Q: What does r2SCAN meta-GGA give for the 14 O atoms (those within 4 Å of the defect) at an O vacancy holding one H (charge -1; as H on metal; the missing O was bonded to 2 Ga and 1 Zn; nearest metals Ga at 1.6 Å, Zn at 1.7 Å, Ga at 2.1 Å, Ga at 3.1 Å and Zn at 3.5 Å) in a-InGaZnO4 (cooling rate 3 K/ps) (remark: not checked against measurements; a learned potential made the glass; it may ionize in a larger cell; metals trap two of the electrons, and in HSE06 such forms are almost never as stable as charge +1; without the cell's charged background, about 0.2 eV higher per unit of positive charge)?
A: The average initial-state O 1s BE shift vs. the same atoms in the defect-free cell is -0.13 eV.